Computed values

1. the reaction Ru(tmm)(CO)3* → Ru(tmm)(CO)2* + CO* on Ru(0001) precovered with 7.5 H per nm², 1.59 nm² cell, tmm: trimethylenemethane: harmonic transition-state theory on r2SCAN+rVV10//rev-vdW-DF2 (remark: the same calculation in rev-vdW-DF2 missed its lab check on clean surfaces' barriers; an adsorbed state may be short-lived; no saddle, as the path falls straight to the products; may be too fast, as any rise to the separated fragments isn't counted) log10 of the forward rate constant in s⁻¹ at 200 °C 12.2, log10 of the forward rate constant in s⁻¹ at 300 °C 12.3, log10 of the forward rate constant in s⁻¹ at 400 °C 12.4
2. CH<sub>3</sub>OH* + Cl* -> CH<sub>3</sub>O* + HCl* on Ir (111): harmonic transition-state theory on RPBE//rev-vdW-DF2 log10 of the forward rate constant in site⁻¹ s⁻¹ at 200 °C and unit coverages 0.9, log10 of the forward rate constant in site⁻¹ s⁻¹ at 300 °C and unit coverages 3.1, log10 of the forward rate constant in site⁻¹ s⁻¹ at 400 °C and unit coverages 4.7, log₁₀(k_−1/s⁻¹), reverse step, per site with θ = 1 for each reacting adsorbate, T = 300 °C 12.4
3. elementary step TaH<sub>3</sub>* + * → TaH<sub>2</sub>* + H* on TaSi<sub>2</sub>(10-12) with Si termination: harmonic transition-state theory on rev-vdW-DF2 (remark: this method missed its lab check on barriers; the surface itself rearranges) log10 of the forward rate constant in s⁻¹ at 200 °C 8.9, log10 of the forward rate constant in s⁻¹ at 300 °C 9.7, log10 of the forward rate constant in s⁻¹ at 400 °C 10.2, log₁₀(k_−1/s⁻¹), reverse step, per site with θ = 1 for each reacting adsorbate, T = 300 °C 9.5
4. reaction CH₂CHC(O)CCHC* + O* → CHCHC(O)CCHC* + OH* on the Mo(110) surface: harmonic transition-state theory on rev-vdW-DF2 (remark: this method missed its lab check on barriers) log10 of the forward rate constant in site⁻¹ s⁻¹ at 200 °C and unit coverages -0.3, log10 of the forward rate constant in site⁻¹ s⁻¹ at 300 °C and unit coverages 2.1, log10 of the forward rate constant in site⁻¹ s⁻¹ at 400 °C and unit coverages 3.8, log₁₀(k_−1/s⁻¹), reverse step, per site with θ = 1 for each reacting adsorbate, T = 300 °C 6.9
5. adsorbed NH<sub>3</sub> + adsorbed Cl → adsorbed NH<sub>2</sub> + adsorbed HCl on Al-terminated θ-CuAl<sub>2</sub>(001): harmonic transition-state theory on r2SCAN+rVV10//rev-vdW-DF2 (remark: the same calculation in rev-vdW-DF2 missed its lab check on barriers; a lower minimum lies just before the saddle) log10 of the forward rate constant in site⁻¹ s⁻¹ at 200 °C and unit coverages -5.3, log10 of the forward rate constant in site⁻¹ s⁻¹ at 300 °C and unit coverages -2.2, log10 of the forward rate constant in site⁻¹ s⁻¹ at 400 °C and unit coverages 0.0
6. elementary step SiH<sub>2</sub>CH<sub>3</sub>* + * → SiHCH<sub>3</sub>* + H* on Mo<sub>3</sub>Si(110) with Si termination: harmonic transition-state theory on optB88-vdW//rev-vdW-DF2 (remark: the same calculation in rev-vdW-DF2 missed its lab check on barriers) log10 of the forward rate constant in s⁻¹ at 200 °C 11.5, log10 of the forward rate constant in s⁻¹ at 300 °C 11.8, log10 of the forward rate constant in s⁻¹ at 400 °C 12.0
7. *CH<sub>3</sub>O → *CH<sub>3</sub> + *O on t-MoSi<sub>2</sub>(112) (tetragonal phase, Si-terminated): harmonic transition-state theory on optB88-vdW//rev-vdW-DF2 (remark: the same calculation in rev-vdW-DF2 missed its lab check on barriers) log10 of the forward rate constant in s⁻¹ at 200 °C -5.6, log10 of the forward rate constant in s⁻¹ at 300 °C -2.2, log10 of the forward rate constant in s⁻¹ at 400 °C 0.3, log₁₀(k_−1/s⁻¹), reverse step, per site with θ = 1 for each reacting adsorbate, T = 300 °C -10.9
8. Al(CH<sub>3</sub>)* + H* → Al* + CH<sub>4</sub>* on the Rh(211) surface: harmonic transition-state theory on RPBE//rev-vdW-DF2 log10 of the forward rate constant in site⁻¹ s⁻¹ at 200 °C and unit coverages -0.4, log10 of the forward rate constant in site⁻¹ s⁻¹ at 300 °C and unit coverages 1.8, log10 of the forward rate constant in site⁻¹ s⁻¹ at 400 °C and unit coverages 3.4, log₁₀(k_−1/s⁻¹), reverse step, per site with θ = 1 for each reacting adsorbate, T = 300 °C 4.3
9. the reaction SiI* → I* + Si* on Si/Ti-terminated C54-TiSi2(131) (axes a < b < c): harmonic transition-state theory on RPBE//rev-vdW-DF2 (remark: the surface itself rearranges) log10 of the forward rate constant in s⁻¹ at 200 °C 10.6, log10 of the forward rate constant in s⁻¹ at 300 °C 11.1, log10 of the forward rate constant in s⁻¹ at 400 °C 11.3
10. SiI<sub>3</sub>OC(CH<sub>3</sub>)(CHC(CH<sub>3</sub>)(O))* → acac* + SiI<sub>3</sub>* on Ni/Si-terminated NiSi(111), acac: acetylacetonate: harmonic transition-state theory on optB88-vdW//rev-vdW-DF2 (remark: the same calculation in rev-vdW-DF2 missed its lab check on barriers; a lower, chelated state may have been missed; only an estimate, as no saddle converged) log10 of the forward rate constant in s⁻¹ at 200 °C 7.5, log10 of the forward rate constant in s⁻¹ at 300 °C 8.4, log10 of the forward rate constant in s⁻¹ at 400 °C 9.1
11. reaction CH<sub>3</sub>CH(C)CH<sub>3</sub>(a) → CH<sub>3</sub>C(C)CH<sub>3</sub>(a) + H(a) on Al-terminated γ-TiAl(110): harmonic transition-state theory on RPBE//rev-vdW-DF2 log10 of the forward rate constant in s⁻¹ at 200 °C 4.8, log10 of the forward rate constant in s⁻¹ at 300 °C 6.4, log10 of the forward rate constant in s⁻¹ at 400 °C 7.4, log₁₀(k_−1/s⁻¹), reverse step, per site with θ = 1 for each reacting adsorbate, T = 300 °C 5.6
12. the reaction CH2NH2* → CH2NH* + H* on Co(0001): harmonic transition-state theory on RPBE//rev-vdW-DF2 log10 of the forward rate constant in s⁻¹ at 200 °C 3.9, log10 of the forward rate constant in s⁻¹ at 300 °C 5.5, log10 of the forward rate constant in s⁻¹ at 400 °C 6.7, log₁₀(k_−1/s⁻¹), reverse step, per site with θ = 1 for each reacting adsorbate, T = 300 °C 3.8